We ran r2SCAN on Sr3OTe2 in Pnma and found that its net spin moment is 0.0 μB/atom.
We ran r2SCAN on YCo4B in P6/mmm and found that its formation energy of the most stable exchange antisite pair is 1.65 eV.
When LaNiIn in P-62m is calculated with r2SCAN, the net spin moment is 0.0 μB/atom.
We ran r2SCAN on HgCd2S3 in Cc (remark: no self-trapped carrier was found) and found that its EST (hole) is 0.00 eV.
We ran r2SCAN on Ba3MgSi2O8 in C2/c and found that its calculated density is 5.17 g/cm^3, its decomposition energy (negative if stable) is 4 meV per atom and its cohesive energy is 6.07 eV atom⁻¹.
When the (110) surface of ZnGa2SiAs4 in I-42m (atoms: as cut) is calculated with r2SCAN+rVV10, the ionisation potential from a semi-local functional is 5.17 eV and the electron affinity (semilocal DFT) is 3.87 eV.
When the (0001) surface of Pb5(PO4)3F in P63/m is calculated with r2SCAN, the r2SCAN molecular adsorption energy of H2 is -0.05 eV.
We ran the study of adsorption in HSE06+D4 (starting from r2SCAN's structures) on TaNiAs(210) surface in Pnma and found that its adsorption energy of hydrogen from HSE06 with the D4 dispersion correction is -0.91 eV.